Calculated properties

compound	space group	case	functional	result
cubic MgRuPdIn	No. 216	-0.8% (111) biaxial strain	PET-OMAD-S (machine-learned potential)	lowest optical phonon at the zone centre (negative if imaginary) 153.2 cm⁻¹
orthorhombic Sc3Ir2Ni	No. 65	-	MACE-MPA-0 (machine-learned potential)	lowest optical phonon at the zone centre (negative if imaginary) 74.33 cm⁻¹
LiIrSe2	P-3m1	-	r²SCAN	lowest optical phonon at the zone centre (negative if imaginary) 176.6 cm⁻¹; mean electronic relative permittivity 12.49; long-wavelength refractive index (mean over directions) 3.534
trigonal CsCu3Se2	No. 164	-	r²SCAN	lowest optical phonon at the zone centre (negative if imaginary) 48.37 cm⁻¹; mean lattice thermal conductivity at 300 K 1.054 W/(m K); lattice thermal conductivity across the c axis at 300 K 1.105 W/(m K); lattice thermal conductivity along the c axis at 300 K 0.954 W/(m K); mean lattice thermal conductivity at 300 K with a single isotope of each element 1.056 W/(m K)
ZrV5Ga2N2	Amm2	-	r²SCAN	lowest optical phonon at the zone centre (negative if imaginary) 95.02 cm⁻¹
RbSc2Cl7	Cmmm	-	PET-MAD-S 1.6 (machine-learned potential)	lowest optical phonon at the zone centre (negative if imaginary) 48.46 cm⁻¹
trigonal MgZn2P2	No. 164	-	PBEsol	lowest optical phonon at the zone centre (negative if imaginary) 97.20 cm⁻¹
tetragonal Zr2Pd3Ag	No. 99	-	MACE-MPA-0 (machine-learned potential)	lowest optical phonon at the zone centre (negative if imaginary) 84.22 cm⁻¹
Hf2Ru	P-3m1	-	r²SCAN	lowest optical phonon at the zone centre (negative if imaginary) 85.10 cm⁻¹
GeSiC2	R3m	+0.5% uniaxial strain along [0001]	r²SCAN	lowest optical phonon at the zone centre (negative if imaginary) 178.1 cm⁻¹; mean lattice thermal conductivity at 300 K 193.4 W/(m K); lattice thermal conductivity across the c axis at 300 K 221.7 W/(m K); lattice thermal conductivity along the c axis at 300 K 136.9 W/(m K); mean lattice thermal conductivity at 300 K with a single isotope of each element 251.4 W/(m K)
triclinic ordered InAl0.5Ga0.5Se3	No. 1	-	r²SCAN	lowest optical phonon at the zone centre (negative if imaginary) 46.92 cm⁻¹; mean electronic relative permittivity 6.432; long-wavelength refractive index (mean over directions) 2.536
PbO2	C2/m	-	PBEsol	lowest optical phonon at the zone centre (negative if imaginary) 72.73 cm⁻¹